{"compound": "Fe4Pt4Ni3Pd", "space_group": "P1", "method": "DFT-PBE", "mean distance from Pd to its 12 nearest neighbours [Å]": 2.678}
{"compound": "FeCo2Pd5", "space_group": "Pm", "method": "DFT-PBEsol", "mean distance from Pd to its 12 nearest neighbours [Å]": 2.685}